First-principles data

Within LDA, LuScGe$_2$O$_7$ [#5] is found to have a mean electron effective mass of 0.44 m_e. Within rSCAN, HfPbSi2O8 [P3] is found to have a mean electron effective mass of 1.27 m_e. Within AM05, CaBi2TiO6 [R3] (remark: doubtful) is found to have a mean electron effective mass of 1.64 m_e. Be$_2$Cd$_3$SSe$_4$ [#119] (+3% biaxial strain in the (001) plane) was studied in PBEsol, where its mean electron effective mass equals 0.12 m_e. Within r2SCAN, MgHgSn2P4 [I-4] is found to have a mean electron effective mass of 0.09 m_e. SnPtO$_4$ (tin platinum oxide) [#10] was studied in WC, where its mean electron effective mass equals 1.95 m_e. In$_2$Al$_3$N$_5$ (indium aluminum nitride) [#12] (+2% biaxial strain in the (001) plane) was studied in r2SCAN (remark: doubtful), where its mean electron effective mass equals 0.33 m_e. Within OFR2, CaHgAs (calcium mercury arsenide) [#12] (remark: doubtful: the gap is so narrow that the bands may be inverted) is found to have a mean electron effective mass of 0.18 m_e. La$_4$SiGeBr$_4$ [#10] (+1.2% shear strain between [100] and [010]) was studied in r²SCAN+D3(BJ) (remark: doubtful), where its mean electron effective mass equals 0.41 m_e. Within PBEsol, BaCaMnO$_4$ (barium calcium manganese oxide) [#107] (+1.5% uniaxial strain along [001]) (remark: doubtful) is found to have a mean electron effective mass of 0.40 m_e. Within PBEsol, Sr$_2$ZrHfO$_6$ (strontium zirconium hafnium oxide) [#225] is found to have a mean electron effective mass of 0.48 m_e. SnC$_2$O$_4$ [#15] (-1.5% biaxial strain in the (001) plane, other dimensions held) was studied in rev-vdW-DF2 (remark: doubtful), where its mean electron effective mass equals 4.03 m_e. C10H3Br2Cl2IN2 [P1] (at 1 GPa) was studied in PBEsol+D3(BJ) (remark: doubtful), where its mean electron effective mass equals 3.65 m_e. Within r2SCAN, ScIn$_3$S$_6$ (scandium indium sulfide) [#155] (R32 order with 50% unlike pairs) is found to have a mean electron effective mass of 0.19 m_e. Li$_2$BaAsP [#107] was studied in SCAN+rVV10, where its mean electron effective mass equals 0.40 m_e. Within r2SCAN, LiZrRhGe [F-43m] is found to have a mean electron effective mass of 4.24 m_e. Within rev-vdW-DF2, As$_2$S$_2$Se [#166] (on the lattice of Sc2S2Se) is found to have a mean electron effective mass of 0.16 m_e. XeBr$_2$ [#139] was studied in SG4 (remark: doubtful), where its mean electron effective mass equals 0.89 m_e. Within HSE06+D3(BJ), MgMn2O8 [P-3m1] is found to have a mean electron effective mass of 2.84 m_e. Ge3Si7 [Cm] was studied in r2SCAN (remark: doubtful), where its mean electron effective mass equals 0.26 m_e. Within r2SCAN, Cd$_2$InTaO$_6$ (cadmium indium tantalum oxide) [#146] is found to have a mean electron effective mass of 0.31 m_e. GeTiO3 [Pm-3m] was studied in r2SCAN, where its mean electron effective mass equals 0.29 m_e. beta-GaS (+4.5% shear strain between [11-20] and [1-100]) was studied in rev-vdW-DF2, where its mean electron effective mass equals 0.40 m_e. MgHgGe$_2$P$_4$ [#82] was studied in r2SCAN, where its mean electron effective mass equals 0.13 m_e. Within r²SCAN+rVV10, Ca$_2$MnI$_6$ (calcium manganese iodide) [#162] (remark: doubtful) is found to have a mean electron effective mass of 1.78 m_e. Within LDA, ScTaO$_4$ (scandium tantalum oxide) [#4] (+1.5% shear strain between [100] and [010]) (remark: doubtful: the cell may not be fully relaxed) is found to have a mean electron effective mass of 2.00 m_e. Within rVV10, C$_2$H$_6$Cl$_5$SeTa [#36] (+2.25% shear strain between [001] and [100]) (remark: doubtful: the cell may not be fully relaxed) is found to have a mean electron effective mass of 4.47 m_e. C$_{10}$H$_{10}$Br$_2$N$_2$ [#2] was studied in HISS, where its mean electron effective mass equals 1.81 m_e. C12H10Br2CdN2O4 [P-1] was studied in r²SCAN+D3(BJ) (remark: doubtful), where its mean electron effective mass equals 6.55 m_e. Within r²SCAN+rVV10, RbKSrCr$_2$O$_8$ [#160] (+3% biaxial strain in the (0001) plane) is found to have a mean electron effective mass of 3.00 m_e. Within rVV10, C$_{20}$H$_{12}$F$_2$N$_4$O$_4$ [#15] (+1% biaxial strain in the (100) plane) (remark: doubtful) is found to have a mean electron effective mass of 8.49 m_e. Within rev-vdW-DF2, AgC$_6$F$_5$ [#63] (+2.25% shear strain between [001] and [100]) is found to have a mean electron effective mass of 1.44 m_e.